First-principles data

## β-Si3N4 (P63/m), Hf on Si's site next to Si on N's site, charge -2, spin 1/2, on the N site with 3 Si at a mean 1.74 Å, about C1 symmetry, nucleus: Hf with 4 N at 2.07 to 2.93 Å, part of the defect, 2.78 Å from the atom with the most spin
PBEsol on HSE06 geometries results
integrated spin magnetization in the atom's Voronoi volume: 0.171 electrons

## monoclinic hafnium dioxide, Nb-vacancy pair (Nb_Hf–V_O), charge -2, spin 1/2, on the O site with 4 Hf at a mean 2.20 Å, about C1 symmetry, nucleus: Hf with 6 O at 2.10 to 2.22 Å, 3.09 Å from the atom with the most spin
HSE06 hybrid DFT results
integrated spin magnetization in the atom's Voronoi volume: 0.004 electrons
d contribution to the site's PAW-sphere spin magnetisation: -0.002 electrons

## m-zirconium oxide, Ca-Ta pair (Ca_Zr–Ta_Zr), charge -2, spin 1/2, about C1 symmetry, nucleus: Ta with 7 O at 1.97 to 2.25 Å, part of the defect and with the most spin
DD-PBE0 on HSE06 geometries results
integrated spin magnetization in the atom's Voronoi volume: 0.619 electrons

## diamond cubic silicon, Bi-Pt pair (Bi_Si–Pt_Si), charge 0, spin 1/2, about Cs symmetry, nucleus: Pt with 3 Si at 2.31 to 2.33 Å and 1 Bi at 2.65 Å, part of the defect and with the most spin
r²SCAN on HSE06 geometries results
remark: the ground state is unsure
integrated spin magnetization in the atom's Voronoi volume: 0.234 electrons

## ordered Hf0.5Zr0.5O2 (#7), Al-N pair (Al_Zr–N_O), polar orthorhombic phase, Hf and Zr in alternate (001) planes, charge -1, spin 1/2, on the O site with 1 Hf and 2 Zr at a mean 2.11 Å, about C1 symmetry, nucleus: Hf with 6 O at 2.02 to 2.32 Å and 1 N at 2.22 Å, 2.22 Å from the atom with the most spin
HSE06 hybrid DFT results
integrated spin magnetization in the atom's Voronoi volume: -0.004 electrons
s contribution to the site's PAW-sphere spin magnetisation: -0.001 electrons
d contribution to the site's PAW-sphere spin magnetisation: -0.006 electrons

## diamond (carbon), B-Mg pair (B_C–Mg_C), charge +1, spin 1, about C3v symmetry, nucleus: C with 4 C at 1.48 to 1.55 Å, 1.48 Å from the atom with the most spin, mean of 3 alike
r²SCAN on HSE06 geometries results
integrated spin magnetization in the atom's Voronoi volume: 0.000 electrons

## 4H-silicon carbide, defect pair of a P substitutional on Si and a vanadium substitutional on Si, 4H polytype, charge +1, spin 1/2, on the quasi-cubic site of Si and the quasi-cubic site of Si, about C1 symmetry, nucleus: Si with 4 C at 1.88 to 1.90 Å, 3.13 Å from the atom with the most spin, mean of 2 alike
r²SCAN on HSE06 geometries results
integrated spin magnetization in the atom's Voronoi volume: 0.007 electrons

## cubic gallium(III) arsenide, Ga-Si pair (Ga_As–Si_As), charge +1, spin 1, about Cs symmetry, nucleus: Si with 4 Ga at 2.36 to 2.45 Å, part of the defect, 4.05 Å from the atom with the most spin
HSE06 hybrid DFT results
remark: the ground state is unsure
integrated spin magnetization in the atom's Voronoi volume: -0.001 electrons

## rutile titania (#136), Ga-vacancy pair (Ga_Ti–V_O), charge 0, spin 1/2, about C1 symmetry, nucleus: Ti with 6 O at 2.00 to 2.02 Å, with the most spin
HSE06 hybrid DFT results
remark: the defect's images may have set the spin's place
integrated spin magnetization in the atom's Voronoi volume: 0.675 electrons
s contribution to the site's PAW-sphere spin magnetisation: 0.006 electrons
p-projected spin magnetization within the atom's PAW sphere: 0.006 electrons
d contribution to the site's PAW-sphere spin magnetisation: 0.659 electrons

## alpha-germanium, vacancy-F pair (V_Ge–F_i), at the measured lattice, charge 0, spin 1/2, about Cs symmetry, nucleus: Ge with 4 Ge at 2.45 Å, 4.0 Å from the atom with the most spin
HSE06 hybrid DFT results
remark: sensitive to the k-mesh
integrated spin magnetization in the atom's Voronoi volume: 0.043 electrons
s contribution to the site's PAW-sphere spin magnetisation: 0.006 electrons
p-projected spin magnetization within the atom's PAW sphere: 0.020 electrons
d contribution to the site's PAW-sphere spin magnetisation: 0.002 electrons

## w-aluminum nitride, Ge-Hf pair (Ge_Al–Hf_Al), charge -1, spin 1/2, about Cs symmetry, nucleus: Al with 4 N at 1.86 to 1.90 Å, 3.33 Å from the atom with the most spin, mean of 2 alike
HSE06 hybrid DFT results
integrated spin magnetization in the atom's Voronoi volume: 0.007 electrons
s contribution to the site's PAW-sphere spin magnetisation: 0.003 electrons
p-projected spin magnetization within the atom's PAW sphere: 0.003 electrons
d contribution to the site's PAW-sphere spin magnetisation: 0.001 electrons

## zinc-blende InP (F-43m), S on P's site next to a vacancy of In, charge 0, spin 1, about Cs symmetry, nucleus: P with 3 In at 2.52 to 2.53 Å, 3.99 Å from the atom with the most spin
DD-PBE0 on HSE06 geometries results
remark: the ground state is unsure
integrated spin magnetization in the atom's Voronoi volume: 0.085 electrons

## α-quartz SiO2 (P3221), B on Si's site next to interstitial Na, charge +1, spin 1/2, about C1 symmetry, nucleus: Si with 4 O at 1.61 to 1.62 Å, 3.82 Å from the atom with the most spin
r²SCAN on HSE06 geometries results
remark: not fully relaxed
integrated spin magnetization in the atom's Voronoi volume: 0.001 electrons

## zinc-blende GaP (F-43m), Ru on Ga's site, charge -1, spin 1, about C3v symmetry, nucleus: P with 1 Ru at 2.27 Å and 3 Ga at 2.36 to 2.37 Å, 2.27 Å from the atom with the most spin
r²SCAN on HSE06 geometries results
remark: the ground state is unsure
integrated spin magnetization in the atom's Voronoi volume: 0.022 electrons

## alpha-aluminium oxide (#167), Ag substitutional on Al, charge 0, spin 1, about C3 symmetry, nucleus: Al with 6 O at 1.82 to 1.99 Å, 3.25 Å from the atom with the most spin, mean of 3 alike
r²SCAN on HSE06 geometries results
integrated spin magnetization in the atom's Voronoi volume: 0.000 electrons

## zinc blende Si0.5Ge0.5, Y substitutional on Si, an ordered alloy, charge 0, spin 1/2, about Cs symmetry, nucleus: Ge with 4 Si at 2.39 to 2.42 Å, 3.19 Å from the atom with the most spin, mean of 2 alike
r²SCAN on HSE06 geometries results
remark: sensitive to the k-mesh
integrated spin magnetization in the atom's Voronoi volume: 0.017 electrons